- fergusonite YNbO4(0 1 0) surface (space group C2/c), 10.9 Å thin film: PBEsol electron affinity 3.72 eV
- PdPtTeSeS2, free-standing 2D crystal: PBE (remark: doubtful) electron affinity 3.75 eV
- TiGe2O6(0 0 1) surface (space group C2), 11.6 Å thin film: r2SCAN+rVV10 electron affinity 4.65 eV
- monoclinic Ag2CO3(0 0 1) surface, 4.9 Å thin film: PBEsol electron affinity 4.30 eV
- Cd2HgSTe2 (space group Imm2), (010) surface, 8.9 Å film: PBEsol electron affinity 4.46 eV
- gallium aluminum oxide GaAlO3 (space group Cc), (0 1 0) surface, 5.6 Å thin film: HSE06@PBE electron affinity 3.49 eV
- TlAlPAs (space group P3m1), (11-20) surface, 8.2 Å film: optB88-vdW electron affinity 4.36 eV
- hexagonal GeO2(0001) surface, 9.6 Å thin film: PBEsol electron affinity 5.06 eV
- Bi3SbSe3Te3 (space group Pm), free-standing 2D crystal, 2-layer: PBE+D3(BJ) electron affinity 4.71 eV
- PbSnSeTe(11-20) surface (space group R3m), 4.5 Å thin film: LAK electron affinity 3.45 eV
- alpha-quartz SiO2(0001) surface (space group P3_121), 5.5 Å thin film: PBE electron affinity 4.65 eV [experiment: SiO2 (amorphous): electron affinity 0.9 eV (300 K, approximate)]
- Ga2Al3As3Sb2 (space group R3m), (11-20) surface, 4.2 Å film: PBE electron affinity 3.72 eV
- GaB2N3(1 0 0) surface (space group Imm2), 4.1 Å thin film: r²SCAN electron affinity 4.41 eV
- Cd2SSe(11-20) surface (space group P3m1), 4.3 Å thin film: HSE06@PBE electron affinity 3.60 eV
- rhombohedral BN, free-standing 2D crystal, 4-layer: PBE0@PBE (remark: doubtful) electron affinity 0.56 eV [experiment: BN (cubic, F-43m): electron affinity -0.3 eV]
- α-MgH2(1 0 0) surface, 13.5 Å thin film: PBE electron affinity 2.73 eV
- In2GaAs3 (space group Imm2), (100) surface, 4.3 Å film: PBEsol electron affinity 3.56 eV
- W2S3Se (space group C2/m), free-standing 2D crystal, number of layers: 1: optB88-vdW (remark: doubtful) electron affinity 3.86 eV
- sinoite (Si2N2O), (0 1 0) surface, 8.3 Å thin film: PBEsol electron affinity 3.60 eV
- NbMoReS6, sheet: r2SCAN+D3(BJ) electron affinity 4.61 eV
- aluminum nitride AlN (space group F-43m), (1 1 0) surface, 10.9 Å thin film: LDA electron affinity 3.33 eV [experiment: AlN (phase not stated): electron affinity 1.9 eV (clean surface, approximate)]
- BiSbTe3 (space group C2/m), free-standing 2D crystal, 2-layer: r2SCAN+D3(BJ) electron affinity 4.33 eV
- monoclinic NaOH(0 1 0) surface, 8.4 Å thin film: r²SCAN electron affinity 1.19 eV
- Al5PAs4(11-20) surface (space group R3m), 6.0 Å thin film: HSE03 electron affinity 4.97 eV
- Al4As3Sb(0 1 0) surface (space group Cm), 8.3 Å thin film: PBE electron affinity 4.17 eV
- B1 ZnO(0 0 1) surface, 8.5 Å thin film: PBE electron affinity 4.31 eV [experiment: ZnO (P63mc): electron affinity 4.5 eV]
- Al3PAs2(0 1 0) surface (space group Imm2), 12.0 Å thin film: PW91 electron affinity 4.38 eV
- Bi4SeTe5, neutral point defect V_Te (site 2 of 3) in a sheet, cell size N_atoms = 20: PBEsol (remark: doubtful) electron affinity 4.44 eV
- yttrium aluminum oxide YAlO3 (space group R-3c), (11-20) surface, 10.5 Å thin film: PBE electron affinity 2.53 eV
- Al2SeS (space group R3m), free-standing 2D crystal, 3-layer: PBE+D3(BJ) (remark: doubtful) electron affinity 4.06 eV
- vacancy-ordered double perovskite Cs2SnBr6 (space group Fm-3m), (111) surface, 12.5 Å film: r²SCAN electron affinity 4.52 eV
- TaNbWSe4S2 (space group Cm), free-standing 2D crystal, number of layers: 1: PBE+D3(BJ) (remark: doubtful) electron affinity 5.26 eV